Computed values

monolayer BiOBr on NiAl(110)
functional: r²SCAN+rVV10 with HSE06 band edges
remark: this method failed a lab check: a barrier's change between two contacts, against spectra
electron Schottky barrier: -0.126 eV
hole Schottky barrier: 3.24 eV

cubic YH<sub>2</sub>(111) deposited on cubic GaN(110), coincidence cell 2
functional: r²SCAN+rVV10
shortest nearest-neighbour distance across the interface: 1.73 angstrom
dipole potential step across the interface: -1.41 eV

GaN/In0.125Ga0.875N on Al0.5Ga0.5N(0001)
functional: HSE06 with spin–orbit coupling
electron barrier from the first layer into the second layer: -0.385 eV
calculated E<sub>g</sub>(first layer): 3.29 eV
calculated E<sub>g</sub>(second layer): 2.74 eV

scandium zirconium nitride (ScZrN<sub>2</sub>) (#123)
functional: DFT (r2SCAN)
formation enthalpy: -2.11 eV/atom